Computed values

C in hcp Ru at the symmetric tilt grain boundary with boundary plane (11$\bar{2}$4) and rotation axis [1$\bar{1}$00], solute coverage of one atom per 0.65 nm² by DFT-PBEsol (remark: the same calculation in r2SCAN missed its lab check) → solute trapping energy at the most stable trap site relative to an interstitial site in bulk Ru, negative if trapped -1.47 eV